DFT-r2SCAN run on rutile tin dioxide(101) surface, 13.3 Å thick finished: ionization potential = 7.5 eV [measured: SnO2 (P42/mnm): ionisation energy = 8.6 eV]
DFT-HSE06 run on IrSbS(100) surface [Pca2_1, No. 29], 12.1 Å thick finished: ionization potential = 5.3 eV
DFT-HSE06 run on GaAuSe2(101) surface [I-42m, No. 121], 5.1 Å thick finished: ionization potential = 6.4 eV
HSE12 run on ordered Na0.8Li0.2I(100) surface [Immm, No. 71], 6.7 Å thick finished: ionization potential = 6.3 eV
DFT-PBEsol run on GdNbO4 [I41/a], (001) surface, 5.5 Å film finished: ionization potential = 7.1 eV
PBEsol+D3(BJ) run on BeLiN(001) surface [P2_1/c, No. 14], 4.7 Å thick finished: ionization potential = 5.0 eV
DFT-r2SCAN run on CaGeSeO6(11-20) surface [P312, No. 149], 7.3 Å thick finished: ionization potential = 7.4 eV
DFT-HSE06 run on Ga3B2NP4(11-20) surface [R3m, No. 160], 5.2 Å thick finished: ionization potential = 5.7 eV
DFT (LDA) run on Tl2GeF6 [P-3m1], (11-20) surface, 8.7 Å film finished: ionization potential = 7.9 eV
HSEsol run on AsP [R-3m], sheet, 2 layers (remark: doubtful: this k-mesh is coarse for a metal) finished: ionization potential = 6.1 eV
HISS run on Hg2CdSSe2(100) surface [Cmc2_1, No. 36], 19.2 Å thick finished: ionization potential = 6.4 eV
r²SCAN+D3(BJ) run on ZrSnS2Se2 [Cm], sheet, 1 layer (remark: doubtful) finished: ionization potential = 6.4 eV
DFT-HSE06 run on HgAsP, (11-20) slab, around 9 Å in thickness, indices relative to the ordered structure's axes, outermost P exchanged for N finished: ionization potential = 5.1 eV
BEEF-vdW run on SbBO3, Ti(Sb) defect in a sheet, substitution level 1/6 (remark: doubtful) finished: ionization potential = 4.0 eV
sX-LDA run on HgSr2AsSb(100) surface [Cmc2_1, No. 36], 4.6 Å thick finished: ionization potential = 3.7 eV
rev-vdW-DF2 run on AlScCl6 [R3, No. 146], nanosheet, 1L finished: ionization potential = 8.1 eV
DFT-PBEsol run on inverse perovskite Sr3GeO(001) surface [Pnma, No. 62], 10.6 Å thick finished: ionization potential = 1.9 eV
vdW-DF3-opt1 run on BaSiSe3 [C2/m], (001) surface, 10.7 Å film finished: ionization potential = 5.2 eV
DFT-r2SCAN run on BeCsF3(100) surface [P2_12_12_1, No. 19], 9.6 Å thick finished: ionization potential = 7.3 eV
DFT (LDA) run on SnZrSe4 [Cmc2_1, No. 36], nanosheet, thickness of 2 layers finished: ionization potential = 5.0 eV
r²SCAN+D3(BJ)-ATM run on Ir2CaO6(10-11) surface [P-31m, No. 162], 9.9 Å thick (remark: doubtful) finished: ionization potential = 5.4 eV
DFT-PBEsol run on LiCdBO3 [P-1], (110) surface, 13.1 Å film finished: ionization potential = 5.2 eV
DFT-PBEsol run on barium zinc oxysulfide (BaZnOS) [Pca2_1, No. 29], (100) surface plane, 6.2 Å thick finished: ionization potential = 4.1 eV
DFT-HSE06 run on Ga4BP5(11-20) surface [R3m, No. 160], 3.7 Å thick finished: ionization potential = 6.0 eV
HSEsol run on MoWSeTe3 [Pmn2_1, No. 31], nanosheet, thickness of 2 layers (remark: doubtful) finished: ionization potential = 5.4 eV
DFT-PBEsol run on ScCuSnS3 [Cmc21], (110) surface, 3.6 Å film finished: ionization potential = 5.0 eV
r²SCAN+rVV10 run on Zr4SnSe10 [C2/m], sheet, 1 layer finished: ionization potential = 6.1 eV
optB88-vdW run on diamond (carbon), (111) surface plane, H-passivated thin film, t = 8.2 Å finished: ionization potential = 4.0 eV
TM run on RhLiRb2Br6(10-10) surface [P-3m1, No. 164], 18.9 Å thick finished: ionization potential = 5.3 eV
PBEsol+D3(BJ) run on Bi2Mg2Sr(110) surface [C2/m, No. 12], 9.0 Å thick finished: ionization potential = 4.4 eV
DFT-r2SCAN run on RuCs4O4(100) surface [I4/m, No. 87], 4.3 Å thick (remark: not the ground state) finished: ionization potential = 1.7 eV
DFT (LDA) run on Zn3SeTe2(010) surface [Cc, No. 9], 12.6 Å thick finished: ionization potential = 5.4 eV